{"formula": "HgVO3", "sg": "P-1", "case": "sheet, 1 layer", "xc": "rVV10", "calculated band gap [eV]": 2.20}
{"formula": "Sc2ZrAl6", "sg": "P6/mmm", "xc": "DFT-PBEsol", "density of states within about 0.2 eV of the Fermi level [states/eV per atom]": 0.334, "shear modulus (Hill average) [GPa]": 75.34, "Young's modulus (Hill average) [GPa]": 179.6, "elastic constant C11 [GPa]": 204.6, "elastic constant C12 [GPa]": 59.12, "elastic constant C13 [GPa]": 48.93}